First-principles data

- MgSe (R3m): revTPSS volume 26.6 Å³ per atom
- La2NiZn (Amm2), at 3 GPa: OFR2 volume 23.1 Å³ per atom
- Sr₄CuAu (P4/mmm): PET-OMat-S (machine-learned potential) volume 37.8 Å³ per atom
- MgV₂Se₄ (C2/m): PBEsol volume 18.5 Å³ per atom